Computed values

Q: What does r2SCAN+rVV10 give for the (110) facet of L10 TiGa (P4/mmm, #123)?
A: The work function is 4.16 eV.